Computed values

* ordered Cs0.5Rb0.5H in R-3m: DFT-PBEsol (remark: doubtful) hole mass (harmonic mean over directions) 0.684 m_e
* SrCaBr4 in R-3m, (11-20) surface, 10.4 Å film: DFT-PBE surface energy 0.2 J/m2
* Ga2NP in P3m1, V_N[0] center, 36-atom supercell: DFT-PBE mean outward shift of the defect site's first shell of neighbours -0.024 Å, largest shift of a host atom 0.698 Å
* Hf2S2SeTe in Pm, sheet, 2 layers: PBE+D3(BJ) mean distance to the nearest neighbour 2.616 Å, height between the outermost atoms 9.482 Å, mean spacing of the layers 6.176 Å